Crystal, Case, Theory, Remark, d_avg of the bonds involved in the stretching mode [Å]
"SiO₂(101) (α-cristobalite, 4.9 single silanols/nm²)", "band of the Mo-O stretch of O bonded to Mo and Si (mixed with the Si-O stretch of O bonded to Mo and Si; one mode per cell) at the reacting site after the step O-MoCl4* + SiH4 → O-MoHCl3* + SiH3Cl (earlier: MoCl5 binds at O-H and loses Cl as HCl), lateral cell size 1.6 nm²", DFT (PBEsol), the product may have lower forms, 1.787